| compound | system | method | shortest Pt–As separation, defect charge +1 [angstrom] | platinum displacement from the lattice site in the +1 charge state [angstrom] | shortest Pt–As separation, defect charge 0 [angstrom] | platinum displacement from the lattice site in the 0 charge state [angstrom] | shortest Pt–As separation, defect charge -1 [angstrom] | platinum displacement from the lattice site in the -1 charge state [angstrom] |
|---|---|---|---|---|---|---|---|---|
| CuAu-I Ga0.5Al0.5As | Pt-for-Al substitution, ordered alloy | HSE06 hybrid DFT | 2.40 | 0.20 | 2.41 | 0.17 | 2.43 | 0.16 |